According to r²SCAN, orthorhombic Ba2OF2 in Ibam has a r²SCAN bandgap excluding SOC of 3.89 eV.
According to r²SCAN, orthorhombic Ag3Br2F in Cmc2_1 has a r²SCAN bandgap excluding SOC of 0.85 eV.